Task: estimate the HSE06 result for Cd5SSe4 (I-4).
Answer: calculated widest gap near the Fermi level 1.593 eV and calculated gap between filled and empty levels 1.593 eV

Q: What does HSE06 give for a chlorine atom occupying a selenium lattice site (Cl_Se) (next to 3 Cu and 3 Hf) in HfCu2Se3 (P-1) (1-in-12 replacement) (remark: doubtful: it includes the strain energy of another functional's geometry)?
A: The substitution energy is 1.15 eV.

Q: What does HSE12s give for CuBaSe2 (P4/nmm)?
A: The density of states within about 0.2 eV of the Fermi level is 0.251 states/eV per atom.

Q: What does r²SCAN give for InAlRhIrFe2Hf2 (I212121)?
A: The mean distance from In to its 8 nearest neighbours is 2.747 Å.